Calculated properties

PtNiSi (platinum nickel silicide) [F4̄3m] by r2SCAN => formation energy -0.18 eV/atom
B2 NiSi by PET-OMat-S (machine-learned potential) => formation energy -0.28 eV/atom [experimental value: NiSi (Pnma): formation enthalpy = -89.6 kJ/mol (298 K)]
Ba₂SrCr₆O₁₅ (barium strontium chromium oxide) [C2] by PBE+U => formation energy -2.35 eV/atom
TaNSe [P21/c] by r2SCAN => formation energy -0.83 eV/atom
Ag₂CuSn intermetallic [Pmm2] by PET-OMAD-S (machine-learned potential) => formation energy 0.01 eV/atom
AlNbC₂ (aluminum niobium carbide) [R3̄m] by WC (remark: doubtful: it includes the strain energy of another functional's geometry) => formation energy -0.09 eV/atom
Dy₆Fe₆As₁₂P₅ [I4̄3m] by PBE => formation energy -0.47 eV/atom
Zn₅SeTe₄ [R3m] by PBE+D3 => formation energy -0.35 eV/atom
BaBPF₁₀ [P6̄2m] by PET-MAD-S 1.6 (machine-learned potential) => formation energy -3.33 eV/atom
Y₃InN₄ (yttrium indium nitride) [Pm3̄m] by PET-MAD-S 1.6 (machine-learned potential) => formation energy -1.49 eV/atom
Mn₂RuPtSb₂ (manganese ruthenium platinum antimonide) [Pmn2₁] by optB88-vdW (remark: doubtful: it includes the strain energy of another functional's geometry) => formation energy 0.06 eV/atom
HfVTi₂O₈ (hafnium vanadium titanium oxide) [Pmm2] by PBE (remark: doubtful: it includes the strain energy of another functional's geometry) => formation energy -2.85 eV/atom